Simulation summary

TiSSe, 2D form, fixed HfSSe cell by LDA => mean distance to the nearest neighbour 2.473 Å, height between the outermost atoms 2.735 Å, mean distance from the Ti site to its 6 nearest neighbours 2.502 Å